First-principles data

Calculations on the point defect Au_{Pt} (next to 8 Al, 1 Cu, 4 Ni and 1 Pt) in Pt2Ni3CuAl6 intermetallic in No. 8 (1 out of 6) with OFR2 (remark: doubtful: it includes the strain energy of another functional's geometry) yield a ΔE_sub of 1.56 eV.
With rVV10, we obtain for the (010) face of plutonium cobalt carbide (PuCoC2) in No. 38 (film thickness 6.7 Å) (remark: doubtful) a density of states N(E) averaged over approximately EF ± 0.2 eV of 1.466 states/eV per atom, a spin polarization near EF of 89.68 % and a largest on-site spin moment of 4.787 Bohr magnetons.
With LDA, we obtain for In3PAs2 in P-3m1 a density of states N(E) averaged over approximately EF ± 0.4 eV of 0.477 states/eV per atom.
Calculations on the (010) face of titanium tungsten nickel silicide (TiWNi2Si2) in No. 11 (film thickness 9.0 Å) with GAM yield a work function Φ of 4.49 eV.